Simulation summary

* BaNdMgTaO6 (P21, #4): r²SCAN shear modulus of elasticity 80 GPa, tensile modulus 202 GPa
* CaSiTeO6 (P-31c, #163): r²SCAN shear modulus of elasticity 71 GPa, tensile modulus 181 GPa
* Cu15Zn20FeS36 (P3m1, #156): r²SCAN shear modulus of elasticity 26 GPa, tensile modulus 71 GPa
* Y3ZrO (Pm-3m, #221): r²SCAN shear modulus of elasticity 40 GPa, tensile modulus 102 GPa